Calculated properties

Task: estimate the r2SCAN with HSE06's shift result for a-Al-Zr-Hf-O (cation ratio Al:Zr:Hf = 56:39:5) (remark: a learned potential made the glass).
Answer: calculated Tauc optical gap 5.43 eV and index of refraction (n) for 633 nm light 1.930

Task: estimate the r2SCAN with HSE06's shift result for amorphous Y56Zr39Nb5 oxide (remark: a learned potential made the glass).
Answer: calculated Tauc optical gap 4.88 eV and index of refraction (n) for 633 nm light 2.082

Task: estimate the r2SCAN+rVV10 result for a-Hf-Zr-Sc-Y-O (cation ratio Hf:Zr:Sc:Y = 63:16:14:7) (remark: a learned potential made the glass).
Answer: density ρ 7.893 g/cm3, E 148 GPa, mean number of nearest neighbours around a cation 6.44, avg. bond length 2.132 Å and E_form -3.74 eV per atom

Q: What does r2SCAN with HSE06's shift give for a-Si₂₉.₆Y₅.₁Al₁.₈O₅₁.₄N₁₂.₁ (remark: a learned potential made the glass)?
A: The calculated Tauc optical gap is 5.44 eV and the index of refraction (n) for 633 nm light is 1.678.